DFT results

## Mg3ZnO4 [Pmn21]
phonons at Γ and the response to a field (r2SCAN) results
static dielectric constant ε_s (AMSET input): 6.3
ħω_po: 82 meV

## Mg2GeS4 [Pnma], (100) surface
r2SCAN+rVV10 results
ionization potential (IP): 6.83 eV

## LiAsO3 [C2/c], temperature: 300
HSE results
c-axis lattice thermal conductivity at 300 K from the Boltzmann transport equation with HSE06: 6.32 W/m·K

## Ti4GaN2 [Cmcm, orthorhombic], (023)-oriented surface
r²SCAN results
workfunction: 3.59 eV

## SrCaLaBiO6 [P21]
HSE results
magnetic moment per atom: 0.00 Bohr magnetons per atom

## TlIn3S5 [C2/m]
r2SCAN+rVV10 results
ΔE_f: -0.75 eV per atom

## Sr6ScGa(BO3)6 [R-3, rhombohedral]
r²SCAN results
bulk modulus B_0: 97 GPa

## defect chalcopyrite mercury selenogallate
DD-r2SCANH with spin-orbit coupling results
computed electronic band gap: 1.98 eV
experiment: band gap = 1.95 eV (single crystal, photoelectric measurements)

## SrLaMgRuO6 [P21, monoclinic]
r²SCAN results
remark: without LO-TO splitting
highest phonon wavenumber at q = 0 (without LO–TO splitting): 745 cm-1

## ZrMnSi2 [Immm, orthorhombic]
GGA-PBEsol results
modulus of elasticity in shear: 122 GPa
E-modulus: 297 GPa

## Li4BeCl6 [Cc, monoclinic]
r2SCAN+rVV10 results
calculated density: 1.91 g/cm3
ΔE vs. competing phases: 22 meV per atom
cohesive energy: 3.65 eV per atom

## ScRu2Al [P4/mmm, tetragonal], (211)-oriented surface
r²SCAN results
workfunction: 4.04 eV